Calculated properties

[LAK] F interstitial in a monoclinic HfO2(010) stack sandwiched between TiN(001) electrodes, with 3.7 more O atoms per nm², d = 2.6 Å from the electrode's outermost plane, interface 1, 9.4×10¹³ cm^-2 (remark: one site in one model): electron transfer to the electrode from the defect (QTAIM/Bader), number of electrons = -0.41, net atomic charge of F from Bader analysis = -0.78 e
[DFT (PBEsol)] interstitial O in a stack of amorphous Al2O3 between TiN(001) electrodes, 1.9 Å from the electrode's outer plane at interface 1, 8.6×10¹³ per cm² (remark: one site in one model; the defect moves or rebonds away from this site): electron transfer to the electrode from the defect (QTAIM/Bader), number of electrons = -1.17, net atomic charge of O from Bader analysis = -1.52 e
[DFT (PBEsol)] orthorhombic Hf0.5Zr0.5O2 MIM capacitor with (111)-oriented TiN electrodes, 5.6 added O atoms per nm² and one Zr replaced by Al, interface 2, orthorhombic Hf0.5Zr0.5O2 side, 3.1 Å from the electrode's outermost atomic plane, site with 6 bonds to O, sheet density 6.3×10¹³ cm⁻² (remark: one site in one model): electron transfer to the electrode from the defect (QTAIM/Bader), number of electrons = -0.35, net atomic charge of Al from Bader analysis = 2.51 e
[LAK] F-for-O substitution in the Mo(110)/a-SiO2/Mo(110) stack (excess O: 1.8 nm⁻²), in a-SiO2, 4.6 Å from the outermost atomic plane of the electrode at interface 1, coordinated by 2 Si, 8.9×10¹³ cm⁻² (remark: one site in one model; includes another atom's leaving its site): electron transfer to the electrode from the defect (QTAIM/Bader), number of electrons = -0.76, net atomic charge of F from Bader analysis = -0.87 e
[r2SCAN meta-GGA] interstitial F in a stack of a-HfO2 between W(110) electrodes, O-enriched by 6.2 per nm², d = 2.2 Å from the electrode's outermost plane, interface 1, 8.8×10¹³ cm^-2 (remark: one site in one model): electron transfer to the electrode from the defect (QTAIM/Bader), number of electrons = -0.51, distance from the F atom to its nearest bonded neighbour, Hf = 2.18 angstrom, net atomic charge of F from Bader analysis = -0.78 e
[HSE06 hybrid DFT] O interstitial in an Mo(110)/amorphous Al2O3/Mo(110) stack, d = 1.3 Å from the electrode's outermost plane, interface 2, 8.9×10¹³ cm^-2 (remark: one site in one model): electron transfer to the electrode from the defect (QTAIM/Bader), number of electrons = -1.01, net atomic charge of O from Bader analysis = -1.30 e
[r2SCAN meta-GGA] oxygen vacancy in a stack of a-HfO2 between two TaN(001) electrodes, in a-HfO2, 3.7 Å from the outermost atomic plane of the electrode at interface 2, coordinated by 3 Hf, 8.0×10¹³ cm⁻² (remark: one site in one model): electron transfer to the electrode from the defect (QTAIM/Bader), number of electrons = 0.00, nearest Hf-Hf distance spanning the vacancy = 3.17 angstrom
[LAK] H interstitial in an Ru(0001)/amorphous Al2O3/Ru(0001) stack, d = 1.1 Å from the electrode's outermost plane, interface 1, 10.5×10¹³ cm^-2 (remark: one site in one model): electron transfer to the electrode from the defect (QTAIM/Bader), number of electrons = -0.33, net atomic charge of H from Bader analysis = -0.35 e
[HSE06 hybrid DFT] H interstitial in a Pt(111)/monoclinic HfO2(010)/Pt(111) stack, d = 1.7 Å from the electrode's outermost plane, interface 1, 9.4×10¹³ cm^-2 (remark: one site in one model; run without spin): electron transfer to the electrode from the defect (QTAIM/Bader), number of electrons = -0.25, net atomic charge of H from Bader analysis = -0.26 e
[HSE06 hybrid DFT] Cl substituting for O in a Ti3AlC(001)/monoclinic HfO2(001)/Ti3AlC(001) stack, interface 1, 2.2 Å from the electrode's outermost plane, site bonded to 2 Hf and 1 Ti, 7.5×10¹³ /cm² (remark: one site in one model; the defect moves or rebonds away from this site; run without spin): electron transfer to the electrode from the defect (QTAIM/Bader), number of electrons = 0.05, net atomic charge of Cl from Bader analysis = -0.97 e
[DFT (PBEsol)] Al on Zr's site in a stack of monoclinic ZrO2(010) between TiN(001) electrodes, 2.4 Å from the electrode's outer plane at interface 1, at a site bonded to 1 N + 6 O, 9.2×10¹³ per cm² (remark: one site in one model): electron transfer to the electrode from the defect (QTAIM/Bader), number of electrons = -0.27, net atomic charge of Al from Bader analysis = 2.54 e
[HSE06 hybrid DFT] O_i in an amorphous-Al2O3 stack bounded by W(110) electrodes, with 6.2 more O atoms per nm², d = 1.4 Å from the electrode's outermost plane, interface 1, 8.8×10¹³ cm^-2 (remark: one site in one model; unstable Bader basins): electron transfer to the electrode from the defect (QTAIM/Bader), number of electrons = -1.06, net atomic charge of O from Bader analysis = -1.26 e
[HSE06 hybrid DFT] F interstitial in an Ru(0001)/amorphous HfO2/Ru(0001) stack, d = 2.1 Å from the electrode's outermost plane, interface 1, 10.5×10¹³ cm^-2 (remark: one site in one model; run without spin): electron transfer to the electrode from the defect (QTAIM/Bader), number of electrons = -0.58, net atomic charge of F from Bader analysis = -0.79 e
[DFT (PBEsol)] an O vacancy in a stack of amorphous Al2O3 between TaN(001) electrodes with 4.8 more O per nm², 2.0 Å from the electrode's outer plane at interface 2, at a site bonded to 1 Al + 1 Ta, 8.0×10¹³ per cm² (remark: one site in one model; only metastable here): electron transfer to the electrode from the defect (QTAIM/Bader), number of electrons = 0.64
[DFT (PBEsol)] an O vacancy in a stack of amorphous Ta2O5 between TiN(001) electrodes, 2.1 Å from the electrode's outer plane at interface 1, at a site bonded to 2 Ta + 1 Ti, 8.6×10¹³ per cm² (remark: one site in one model): electron transfer to the electrode from the defect (QTAIM/Bader), number of electrons = 0.20
[HSE06 hybrid DFT] interstitial F in a stack of monoclinic HfO2(001) sandwiched between TaC(001) electrodes, d = 2.3 Å from the electrode's outermost plane, interface 1, 7.5×10¹³ cm^-2 (remark: one site in one model): electron transfer to the electrode from the defect (QTAIM/Bader), number of electrons = -0.48, net atomic charge of F from Bader analysis = -0.83 e